| Crystal | Case | Theory | Remark | Result |
|---|---|---|---|---|
| vacant O site with chlorine introduced, located close to where amorphous Al2O3 meets the (001) face of bixbyite In2O3 | 7.3 Å into the bixbyite In2O3 from interface 1 | HSE06 | one site in one model; not checked against measurements | dissociation energy for release of a free Cl atom, defect charge q = +1 in both initial and final states 2.75 eV; BE w.r.t. free Cl atom (EF at bixbyite In2O3 VB edge, positive = bound) 0.09 eV; Eb vs. free Cl atom (EF = Ev + Eg/2 in bixbyite In2O3, > 0 if bound) 1.40 eV; BE w.r.t. free Cl atom (positive = bound, EF at bixbyite In2O3 CB edge) 2.70 eV |
| defect complex of an oxygen vacancy and an added chlorine atom near the a-SiO2/a-InGaZnO4 heterointerface (model 2) | 1.7 Å into the amorphous SiO2 from interface 1 | HSE06 | one site in one model; a nearby site is lower; a lower state of another sort isn't counted; includes a wider rearrangement of the stack; not checked against measurements | dissociation energy for release of a free Cl atom, defect charge q = +1 in both initial and final states 4.71 eV |